Computed values

formula	symmetry	case	functional	remark	result
SnGa5Ba5	P-6m2, #187	-1.2% biaxial strain in the (0001) plane	DFT-r2SCAN	-	volume 30.8 Å³/atom
Cu3Ti2	P4/nmm, #129	-	DFT-r2SCAN	-	calculated band gap 0.00 eV
CrZr5N6	C2/m, #12	-	DFT-r2SCAN	not the ground state	magnetic moment 0.23 μB/atom
YLuN2	P-3m1	-	DFT-HSE06	-	volume 14.0 Å³/atom
LaAgIn5	P4/mmm	-2.25% biaxial strain in the (001) plane	DFT-HSE06	-	calculated band gap 0.00 eV
HfSiC2	Pmm2, #25	-	r2SCAN+rVV10	doubtful	mean Fermi velocity 6.126 10⁵ m/s
Pb3O2Br2	C2/m	-	MACE-MPA-0 (machine-learned potential)	-	lowest optical phonon at the zone centre (negative if imaginary) -93.88 cm⁻¹
AlCuNiAg	Pmmm, #47	-	EAM (force field)	doubtful: it relaxed to a cell whose proportions differ from the given one's by over 8%	bulk modulus 119 GPa